[HSE06 ΔSCF on r²SCAN+rVV10 geometries] SiO₂ (amorphous, 4.1 surface OH per nm²), C atom (in C12H28HfO4; bonded to H, O and 2 C; C-O 1.48 Å, C-C 1.51 Å) of reacted Hf(OiPr)4 (split into C9H21HfO3 (on O) and C3H7O (on Si)), coverage 0.34 per nm² (remark: not checked against measurements; one small patch, and a learned potential made the glass; the surface is metastable, as it has a lower form; other products may be lower): core-level C 1s binding-energy shift (relative to C bonded to H, O and 2 C in gaseous Hf(OiPr)4) = 0.40 eV
[PBEsol ΔSCF on r²SCAN+rVV10 geometries] hydroxylated α-Al2O3(0001), with 5.1 terminal OH and 5.1 bridging OH per nm², C atom (bonded to 3 H and C; 1.8 Å above the adsorbate-free surface's top heavy atom) of intact adsorbed acetylacetone (enol), coverage 0.73 per nm² (remark: not checked against measurements; a bond of the surface opens): C 1s chemical shift ΔEb against C with 3 H and one C as neighbours (the heavy one at 1.50 Å) in acetylacetone vapour = 0.33 eV
[HSE06 ΔSCF on r²SCAN+rVV10 geometries] hydroxylated (1̄11) surface of monoclinic HfO₂ with 2.3 terminal and 2.3 bridging OH groups per nm², C atom (in C10H24N3W; bonded to 3 H and N; one of 2 alike) of the adsorbed product of the step O-H* + W(NtBu)2(NMe2)2 → O-W(NtBu)2(NMe2)* + HNMe2, coverage 0.76 per nm² (remark: not checked against measurements; the product may have lower forms): core-level carbon 1s binding-energy shift relative to C bonded to 3 H and N in gaseous W(NtBu)2(NMe2)2 = -0.84 eV
[r²SCAN ΔSCF on r²SCAN+rVV10 geometries] Ta₂O₅ (amorphous, 4.7 surface OH per nm²), C atom (in C12H29N3Ta; bonded to 2 H, N and C; one of 4 alike) of the adsorbed product of the step O-H* + Ta(NtBu)(NEt2)3 → O-Ta(NtBu)(NEt2)2* + HNEt2, coverage 0.79 per nm² (remark: not checked against measurements; one small patch, and a learned potential made the glass; the surface is metastable, as it has a lower form; the product may have lower forms): core-level C 1s binding-energy shift (relative to C bonded to 2 H, N and C in gaseous Ta(NtBu)(NEt2)3, a mean over 6 such atoms) = -1.34 eV, initial-state part of the C 1s shift (relative to C bonded to 2 H, N and C in gaseous Ta(NtBu)(NEt2)3, a mean over 6 such atoms) = -0.48 eV, final-state (screening) part of the C 1s shift (relative to C bonded to 2 H, N and C in gaseous Ta(NtBu)(NEt2)3, a mean over 6 such atoms) = -0.86 eV
[RPBE ΔSCF on r²SCAN+rVV10 geometries] bare Cu(111) slab, C atom (in C10H10La; bonded to H, 2 C and La; one of 10 alike) of reacted LaCp3 (split into C10H10La (on Cu) and C5H5 (on Cu)), coverage 1.14 per nm² (remark: not checked against measurements; other products may be lower; a charge-transfer final state, so the main line may lie higher): core-level C 1s binding-energy shift (relative to C bonded to H, 2 C and La in gaseous LaCp3, after adding the adsorbate-free surface's work function) = -0.33 eV
[r²SCAN ΔSCF on r²SCAN+rVV10 geometries] bare (101̄0) face of AlN, C atom (bonded to O and Mo; C-O 1.14 Å, C-Mo 2.06 Å; one of 2 alike) of intact adsorbed Mo(CO)6, coverage 1.08 per nm² (remark: not checked against measurements; a bond of the surface opens): core-electron binding-energy shift of C 1s relative to C bonded to O and Mo in molybdenum hexacarbonyl vapour = -2.73 eV, initial-state part of the C 1s shift (relative to C bonded to O and Mo in gaseous hexacarbonylmolybdenum) = -1.43 eV, final-state (screening) part of the C 1s shift (relative to C bonded to O and Mo in gaseous hexacarbonylmolybdenum) = -1.30 eV
[HSE06 ΔSCF] SiO₂/4H-SiC (polar faces), added C atom (bonded to 4 C at 1.61 to 1.69 Å; 5.8 Å into the 4H-SiC from the interface at the Si face (0001) of 4H-SiC) at C on Si's site (charge 0; 5.8 Å into the 4H-SiC from the interface at the Si face (0001) of 4H-SiC) in a stack (remark: atoms' shifts narrowly missed their lab check; one small model of the interface): C 1s binding energy minus its average over interior sites of the 4H-SiC without the defect = 3.32 eV
[HSE06 ΔSCF on r²SCAN+rVV10 geometries] hydroxylated monoclinic ZrO₂ (1̄11) facet with 4.5 μ-OH groups per nm², C atom (in C6H17N2OZr; bonded to 3 H and N; one of 2 alike) of the adsorbed product of the step O-Zr(NEtMe)3* + H2O → O-Zr(NEtMe)2(OH)* + HNEtMe (earlier: Zr(NEtMe)4 binds at O-H and loses NEtMe as HNEtMe), coverage 0.75 per nm² (remark: not checked against measurements; the product may have lower forms): C 1s core-level binding-energy shift relative to C bonded to 3 H and N in gaseous Zr(NEtMe)4, averaged over 4 such atoms = -0.60 eV
[PBEsol ΔSCF on r²SCAN+rVV10 geometries] bare hexagonal La2O3(0001), C atom (in C4F3; bonded to C and F, and to O of the surface; C-C 1.34 Å, C-F 1.36 Å, C-surface O 1.26 Å) of reacted hexafluorobutadiene (split into 3 × F (on La) and C4F3 (on La and O)), coverage 0.83 per nm² (remark: not checked against measurements; other products may be lower; a little less sure, as it converged slowly): chemical shift ΔEb of the carbon 1s binding energy relative to carbon bonded to 2 fluorine atoms and to carbon in C₄F₆ vapour = -2.36 eV
[PBEsol ΔSCF on r²SCAN+rVV10 geometries] bare β-Si3N4(10-10), C atom (in C2H5Zn; bonded to 3 H and C) of reacted ZnEt2 (split into C2H5Zn (on N) and C2H5 (on Si)), coverage 0.76 per nm² (remark: not checked against measurements; other products may be lower): C 1s core-level shift (CLS) relative to C bonded to 3 H and C in gas-phase ZnEt2 = -0.50 eV
[PBEsol ΔSCF on r²SCAN+rVV10 geometries] bare Ta(110) slab, C atom (in C4F2; bonded to 2 C, and to 3 Ta of the surface) of reacted hexafluorobutadiene (split into 4 × F (on Ta) and C4F2 (on Ta)), coverage 0.81 per nm² (remark: not checked against measurements; other products may be lower): core-level C 1s binding-energy shift (relative to C bonded to 2 C and F in gaseous C4F6, after adding the adsorbate-free surface's work function) = -5.23 eV
[PBEsol ΔSCF on r²SCAN+rVV10 geometries] bare (100)-oriented germanium surface with asymmetric dimers in a primitive (2×2) pattern, C atom (in C5H5; bonded to H and 2 C, and to Ge of the surface) of the adsorbed product of the step MgCp2 → Mg(C5H5)* + C5H5*, coverage 0.78 per nm² (remark: not checked against measurements; the product may have lower forms): C 1s XPS chemical shift vs. C bonded to H, 2 C and Mg in gaseous Cp2Mg = -0.72 eV
[r²SCAN ΔSCF on r²SCAN+rVV10 geometries] beta-Ga₂O₃ (010) (clean surface), C atom (bonded to H, O and 2 C) of intact adsorbed iPrOH, coverage 0.73 per nm² (remark: not checked against measurements; the surface is metastable, as it has a lower form): C 1s core-level shift (CLS) vs. C bonded to H, O and 2 C in gas-phase iPrOH = 0.39 eV, initial-state part of the C 1s shift (relative to C bonded to H, O and 2 C in gaseous iPrOH) = 1.56 eV, final-state (screening) part of the C 1s shift (relative to C bonded to H, O and 2 C in gaseous iPrOH) = -1.17 eV
[PBEsol ΔSCF on r²SCAN+rVV10 geometries] Si(100)-(2×1) with every dimer capped by one OH and one H, the OH groups aligned on one side of the row, C atom (in a molecule with no bond to the surface; bonded to 3 H and N; one of 3 alike) of intact adsorbed NMe3, coverage 0.85 per nm² (remark: not checked against measurements; the surface is metastable, as it has a lower form): core-level C 1s binding-energy shift (relative to C bonded to 3 H and N in gaseous NMe3) = -0.64 eV
[HSE06 ΔSCF on r²SCAN+rVV10 geometries] dimer-reconstructed Si₀.₅Ge₀.₅(100) bearing OH on Si and H on Ge in all dimers, in an alternating left-right pattern along the row, C atom (in C8H25HfN4; bonded to 3 H and N; C-N 1.46 Å; one of 2 alike) of reacted Hf(NMe2)4 (turned into C8H25HfN4 (with H from the slab, on O)), coverage 0.82 per nm² (remark: not checked against measurements; one random arrangement of the alloy; other products may be lower): C 1s core-level shift (CLS) vs. C bonded to 3 H and N in gas-phase TDMAH, averaged over 8 such atoms = -1.33 eV
[r²SCAN ΔSCF on r²SCAN+rVV10 geometries] hydroxyl-covered anatase TiO₂(001) with a terminal OH density of 4.7 × 10¹⁴ cm⁻², C atom (in C2H6Ga; bonded to 3 H and Ga; one of 2 alike) of the adsorbed product of the step O-H* + GaMe3 → O-GaMe2* + CH4, coverage 0.78 per nm² (remark: not checked against measurements; the real surface's full reconstruction is left out; the product may have lower forms): chemical shift ΔEb of the C 1s core level relative to C with 3 H and one Ga as bonded neighbours in an isolated Ga(CH3)3 molecule = -0.94 eV, initial-state component of the C 1s core-level binding energy shift, referenced to C bonded to 3 H and Ga in isolated gas-phase GaMe3 = 0.20 eV, screening contribution to the C 1s CLS relative to gas-phase trimethylgallium (C bonded to 3 H and Ga) = -1.14 eV
[r²SCAN ΔSCF on r²SCAN+rVV10 geometries] clean c-TaN(100) with a distorted structure, C atom (bonded to H, C and N, and to Ta of the surface; one of 2 alike) of intact adsorbed pyrrole, coverage 0.65 per nm² (remark: not checked against measurements; the thin slab distorts; the surface is metastable, as it has a lower form; the slab is probably too thin, so it may be 0.4 eV off): core-level C 1s binding-energy shift (relative to C bonded to H, N and C in gaseous pyrrole, after adding the adsorbate-free surface's work function) = -2.49 eV, initial-state part of the C 1s shift (relative to C bonded to H, N and C in gaseous pyrrole, after adding the adsorbate-free surface's work function) = 0.06 eV, final-state (screening) part of the C 1s shift (relative to C bonded to H, N and C in gaseous pyrrole, after adding the adsorbate-free surface's work function) = -2.55 eV